Computed values

## RbMoO(PO4)Cl (P4/nmm)
r²SCAN+U results
average molybdenum spin moment with its induced spin polarisation included: 1 μ_B

## Ba2MgNbO6 (Fm-3m)
r²SCAN results
average oxygen spin moment with its induced spin polarisation included: 0.17 μ_B

## cesium hexachlorotungstate(V) (CsWCl6) (C2/c)
r²SCAN+U+rVV10 results
average tungsten spin moment with its induced spin polarisation included: 1 μ_B

## Ba4Nb3VO12 (Im-3m)
r²SCAN results
average vanadium spin moment with its induced spin polarisation included: 2 μ_B

## Li2CoP2O7 (C2/c)
r²SCAN+U results
average cobalt spin moment with its induced spin polarisation included: 3 μ_B

## Ca6FeN5 (P63/mcm)
r²SCAN results
average iron spin moment with its induced spin polarisation included: 2.99 μ_B

## copper dithiocyanate (Cu(SCN)2) (P-1)
r²SCAN+rVV10 results
average copper spin moment with its induced spin polarisation included: 1 μ_B

## cubic dipotassium hexafluoromanganate
r²SCAN+U results
average manganese spin moment with its induced spin polarisation included: 3 μ_B